Simulation summary

We ran r2SCAN meta-GGA on Ru$_5$FeV$_4$ [No. 123] and found that its magnetic moment is 0.2 Bohr magnetons per atom.
We ran r2SCAN meta-GGA on RhNiFe$_2$ [No. 139] and found that its magnetic moment is 2.0 Bohr magnetons per atom.
When ordered K$_{0.5}$Na$_{0.5}$CoCl$_3$ [No. 15] is calculated with r2SCAN+U+rVV10, the magnetic moment is 0.0 Bohr magnetons per atom.
When Ru2CrAl [P4/mmm] is calculated with r2SCAN meta-GGA, the magnetic moment is 0.0 Bohr magnetons per atom.
When PdIrRhFe [No. 99] is calculated with r2SCAN meta-GGA, the magnetic moment is 0.0 Bohr magnetons per atom.
When Co$_3$TeO$_8$ [No. 13] is calculated with r2SCAN+U+rVV10, the magnetic moment is 0.0 Bohr magnetons per atom.
When Mn$_3$SrAs$_3$ [No. 176] is calculated with r2SCAN meta-GGA, the magnetic moment is 0.0 Bohr magnetons per atom.
We ran r2SCAN meta-GGA on Sr$_4$Ba$_5$ [No. 139] and found that its magnetic moment is 0.1 Bohr magnetons per atom.
When Pu$_3$CaBr$_8$ [No. 166] is calculated with r2SCAN+rVV10, the magnetic moment is 1.5 Bohr magnetons per atom.
We ran r2SCAN meta-GGA on Ga$_{20}$Pt$_{11}$U$_4$ [No. 12] and found that its magnetic moment is 0.0 Bohr magnetons per atom.
When Fe17Ni12 [I-43m] is calculated with r2SCAN meta-GGA, the magnetic moment is 2.0 Bohr magnetons per atom.
We ran r2SCAN+rVV10 on PdLa$_5$Se$_8$ [No. 82] and found that its magnetic moment is 0.0 Bohr magnetons per atom.
We ran r2SCAN meta-GGA on Zn$_2$Au$_8$Cr [No. 12] and found that its magnetic moment is 0.4 Bohr magnetons per atom.
We ran r2SCAN+rVV10 on Y$_2$LaSb$_2$ [No. 127] and found that its magnetic moment is 0.0 Bohr magnetons per atom.
We ran r2SCAN meta-GGA on Fe$_5$Ti$_3$P$_4$ [No. 6] and found that its magnetic moment is 0.0 Bohr magnetons per atom.
We ran r2SCAN+U on Li$_2$GeVO$_5$ [No. 129] and found that its magnetic moment is 0.0 Bohr magnetons per atom.